Formula; Symmetry; System; Functional; Remark; Isotropic hf interaction constant a of ⁶⁹Ga [MHz]; b(⁶⁹Ga) (axial hf term, A∥ = a + 2b) [MHz]
wurtzite GaN; P63mc; Fe on Ga's site next to interstitial N, charge +1, spin 5/2, about C1 symmetry, nucleus: Ga with 4 N at 1.90 to 2.01 Å, 3.47 Å from the atom with the most spin; r2SCAN on HSE06 geometries; "a state with opposed spins is lower; not HSE06's ground state; the isotropic part lacks core polarization; in a test radical the isotropic part was over 25% off the all-electron value"; 26.6; 4.76